Calculated properties

When In2ScAlO6 (R-3) is calculated with GGA-PBEsol, the formation enthalpy is -2.44 eV/atom.
When SbGaAl2N4 (Pm) is calculated with MACE-MPA-0 (machine-learned potential), the formation enthalpy is -0.55 eV/atom.
When SbTaBr8 (P2/m) is calculated with PET-OMat-S+D3(BJ) (machine-learned potential), the formation enthalpy is -0.99 eV/atom.
We ran r²SCAN on Sr2TiNbO6 (P4/mmm) and found that its formation enthalpy is -3.29 eV/atom.
When TlBiMo2O6 (Pmm2) is calculated with TPSS (remark: doubtful: it includes the strain energy of another functional's geometry), the formation enthalpy is -1.47 eV/atom.
We ran rev-vdW-DF2 on ordered PbSe0.5Te0.5 (C2/m) and found that its formation enthalpy is -0.43 eV/atom.
We ran GGA-PBEsol on Sr2RuTiO6 (I4/m) and found that its formation enthalpy is -2.62 eV/atom.
When Co2OS (R3m) is calculated with GGA-PBE, the formation enthalpy is -0.25 eV/atom.
We ran LAK on Y2PtSnO6 (R-3) (remark: doubtful: it includes the strain energy of another functional's geometry) and found that its formation enthalpy is -2.34 eV/atom.
We ran LDA on InGa3Al2N6 (Cm) (remark: doubtful: it includes the strain energy of another functional's geometry) and found that its formation enthalpy is -0.92 eV/atom.
We ran PBE+D3(BJ) on Sn5CdO6 (Pm) and found that its formation enthalpy is -1.27 eV/atom.
We ran PBE+U on Ca2V3Ag2O10 (I4/mmm) and found that its formation enthalpy is -2.24 eV/atom.
When Mg6SSe5 (P3m1) is calculated with AM05, the formation enthalpy is -1.24 eV/atom.
We ran PET-OMat-S (machine-learned potential) on ordered In0.5Ga0.5P0.75As0.25 (Cm) and found that its formation enthalpy is -0.29 eV/atom.
We ran GGA-PBE on ordered Ba0.5Ca0.5TiO3 (Amm2) (remark: doubtful: it includes the strain energy of another functional's geometry) and found that its formation enthalpy is -3.06 eV/atom.
When Ge3SSeTe (P3m1) is calculated with LDA, the formation enthalpy is -0.21 eV/atom.
We ran MACE-MPA-0 (machine-learned potential) on BiGaO3 (I4/mcm) and found that its formation enthalpy is -1.59 eV/atom.
When TaWS2Se2 (P3m1) is calculated with rev-vdW-DF2 (remark: doubtful: it includes the strain energy of another functional's geometry), the formation enthalpy is -0.87 eV/atom.
When ordered NiSi0.25Ge0.75 (Pmn21) is calculated with vdW-DF-cx (remark: doubtful: it includes the strain energy of another functional's geometry), the formation enthalpy is -0.31 eV/atom.
When ordered SnTe0.25S0.75Se (P3m1) is calculated with GGA-PBEsol, the formation enthalpy is -0.34 eV/atom.
When AuSO3 (P21/m) is calculated with PBE+D3(BJ), the formation enthalpy is -0.39 eV/atom.
When Ba2CaSn3O9 (P-3m1) is calculated with SCAN (remark: doubtful: it includes the strain energy of another functional's geometry), the formation enthalpy is -2.48 eV/atom.
When W2NbCN2 (Pm) is calculated with MS2 (remark: doubtful: it includes the strain energy of another functional's geometry), the formation enthalpy is -0.36 eV/atom.
We ran GGA-PBEsol on In5Sb4Bi (I-4m2) (remark: doubtful: it includes the strain energy of another functional's geometry) and found that its formation enthalpy is -0.03 eV/atom.